Computed values

[rev-vdW-DF2] hexagonal boron nitride, uniaxial strain ∥ [1-100]: -2.4%: E_strain = 14.01 meV/atom, stress along the uniaxial loading direction (positive for tension) = -20.84 GPa
[SevenNet-0 (machine-learned potential)] orthorhombic HfGe₂SiO₈ [Pmmm, no. 47], uniaxial strain ∥ [001]: +0.5%: E_strain = 0.326 meV/atom, stress along the uniaxial loading direction (positive for tension) = 2.066 GPa
[rev-vdW-DF2] trigonal tellurium [P3₂21, no. 154], biaxial ε∥ = +1.6%, (0001) plane: E_strain = 1.678 meV/atom, mean in-plane stress σ∥ (positive = tensile) = 0.505 GPa
[PET-OMat-S+D3(BJ) (machine-learned potential)] orthorhombic Sc₃GaAl₂N₆ [Amm2, no. 38], biaxial ε∥ = -2.4%, (100) plane: E_strain = 17.38 meV/atom, mean in-plane stress σ∥ (positive = tensile) = -10.46 GPa
[GFN1-xTB (tight binding)] tetradymite-type Bi₂Se₂Te, under uniaxial strain of +1.6% in the [11-20] direction, other dimensions fixed: E_strain = 1.427 meV/atom, stress along the uniaxial loading direction (positive for tension) = 1.043 GPa
[PBE+D3] CdI2-type tin diselenide, uniaxial strain ∥ [1-100]: +2%: E_strain = 2.737 meV/atom, stress along the uniaxial loading direction (positive for tension) = 1.685 GPa
[PET-OMAD-S+D3(BJ) (machine-learned potential)] wurtzite indium phosphide [P6₃mc, no. 186], +2% biaxial (0001) strain at constant perpendicular cell length: E_strain = 9.616 meV/atom, mean in-plane stress σ∥ (positive = tensile) = 3.003 GPa
[GGA-PBE] rhombohedral Sn₃Si₄Ge₇ [R3m, no. 160], +1.5% biaxial (0001) strain at constant perpendicular cell length: E_strain = 4.653 meV/atom, mean in-plane stress σ∥ (positive = tensile) = 2.028 GPa
[revPBE] Ga3V3N8 [P-6], -0.8% uniaxial strain along [11-20] (remark: doubtful: it includes the strain energy of another functional's geometry): E_strain = 1.561 meV/atom
[PET-OMat-S (machine-learned potential)] tetragonal Mg₂CdZnO₄ [P4/mmm, no. 123], uniaxial strain ∥ [110]: +2%: E_strain = 2.543 meV/atom, stress along the uniaxial loading direction (positive for tension) = 3.702 GPa
[GGA-PBEsol] quartz (silica) [P3₂21, no. 154], uniaxial strain ∥ [0001]: +1.2%: E_strain = 0.390 meV/atom, stress along the uniaxial loading direction (positive for tension) = 1.090 GPa
[PET-OMAD-S+D3(BJ) (machine-learned potential)] tetragonal ZnPb₃O₄ [P4mm, no. 99], uniaxial strain ∥ [100]: +0.5%: E_strain = -0.002 meV/atom, stress along the uniaxial loading direction (positive for tension) = 0.027 GPa
[PET-OMAD-S (machine-learned potential)] rhombohedral Ti₅CN₄ [R-3m, no. 166], biaxial ε∥ = -1%, (0001) plane: E_strain = 2.984 meV/atom, mean in-plane stress σ∥ (positive = tensile) = -5.142 GPa
[PET-OMAD-S (machine-learned potential)] Ir2Pt2GeSi3 [Pm], +1% uniaxial strain along [100]: E_strain = 1.222 meV/atom, stress along the uniaxial loading direction (positive for tension) = 2.553 GPa
[DFT-LDA] rhombohedral HgZnSeTe [R3m, no. 160], biaxial ε∥ = -1%, (10-10) plane: E_strain = 1.328 meV/atom, mean in-plane stress σ∥ (positive = tensile) = -0.784 GPa
[GFN1-xTB (tight binding)] orthorhombic Ti₂CN [Pmm2, no. 25], biaxial ε∥ = +1.2%, (100) plane: E_strain = 4.299 meV/atom, mean in-plane stress σ∥ (positive = tensile) = 5.387 GPa
[MACE-MPA-0 (machine-learned potential)] cubic ZnCd₃O₄ [P-43m, no. 215], under uniaxial strain of +2.25% in the [001] direction, other dimensions fixed: E_strain = 2.709 meV/atom, stress along the uniaxial loading direction (positive for tension) = 2.453 GPa
[PET-OMat-S (machine-learned potential)] Al7PAs6 [Imm2], +1% biaxial strain in the (001) plane: E_strain = 1.567 meV/atom, mean in-plane stress σ∥ (positive = tensile) = 1.070 GPa
[rigid-ion Morse (force field)] monoclinic MgZnO₂ [Cm, no. 8], uniaxial strain ∥ [001]: +1.5%: E_strain = 0.850 meV/atom, stress along the uniaxial loading direction (positive for tension) = 1.552 GPa
[PET-OMAD-S (machine-learned potential)] ZrTiPd2Si4 [Pm], +1% biaxial strain in the (100) plane: E_strain = 1.325 meV/atom, mean in-plane stress σ∥ (positive = tensile) = 1.337 GPa
[GFN1-xTB (tight binding)] rhombohedral Co₃NiSi₄ [R3, no. 146], biaxial ε∥ = +0.75%, (0001) plane: E_strain = 1.037 meV/atom, mean in-plane stress σ∥ (positive = tensile) = 1.697 GPa
[PET-OMat-S (machine-learned potential)] monoclinic Zn₃P₂O₈ [C2/c, no. 15], uniaxial strain ∥ [010]: +0.8%: E_strain = 0.176 meV/atom, stress along the uniaxial loading direction (positive for tension) = 0.531 GPa
[DFT-LDA] Pb2ZrTiO6 [Pmm2], -1% biaxial strain in the (010) plane: E_strain = 1.941 meV/atom, mean in-plane stress σ∥ (positive = tensile) = -2.405 GPa
[SevenNet-0 (machine-learned potential)] orthorhombic niobium pentoxide [Pmm2, no. 25], +1% biaxial (010) strain at constant perpendicular cell length (remark: doubtful): E_strain = 4.102 meV/atom, mean in-plane stress σ∥ (positive = tensile) = 5.001 GPa
[PBE+D3(BJ)] tetradymite-type Sb₂SeTe₂, uniaxial strain ∥ [0001]: +3.6%: E_strain = 3.760 meV/atom, stress along the uniaxial loading direction (positive for tension) = 1.087 GPa
[CHGNet 0.3.0 (machine-learned potential)] orthorhombic TiSO₅ [Pnma, no. 62], uniaxial strain ∥ [010]: +1%: E_strain = 0.423 meV/atom, stress along the uniaxial loading direction (positive for tension) = 0.924 GPa
[GGA-PBEsol] monoclinic InGaO₃ [Cm, no. 8], under uniaxial strain of +1.6% in the [001] direction, other dimensions fixed: E_strain = 2.510 meV/atom, stress along the uniaxial loading direction (positive for tension) = 4.094 GPa
[PET-OMAD-S (machine-learned potential)] monoclinic Pb₅SnS₄Se₂ [C2/m, no. 12], uniaxial strain ∥ [010]: -1.5%: E_strain = 0.724 meV/atom, stress along the uniaxial loading direction (positive for tension) = -0.593 GPa
[PET-OMat-S (machine-learned potential)] rhombohedral IGZO [R3m, no. 160], uniaxial strain ∥ [0001]: -0.5%: E_strain = 0.150 meV/atom, stress along the uniaxial loading direction (positive for tension) = -0.802 GPa
[GFN1-xTB (tight binding)] rhombohedral Pb₄SeTe₃ [R-3m, no. 166], uniaxial strain ∥ [11-20]: -1.5%: E_strain = 1.155 meV/atom, stress along the uniaxial loading direction (positive for tension) = -0.830 GPa
[DFT-LDA] rhombohedral CdHgAsI [R3m, no. 160], biaxial ε∥ = -1%, (0001) plane: E_strain = 2.315 meV/atom, mean in-plane stress σ∥ (positive = tensile) = -1.136 GPa
[PET-MAD-S 1.6 (machine-learned potential)] orthorhombic MnVP₂ [Pmn2₁, no. 31], uniaxial strain ∥ [100]: -2%: E_strain = 4.268 meV/atom, stress along the uniaxial loading direction (positive for tension) = -5.551 GPa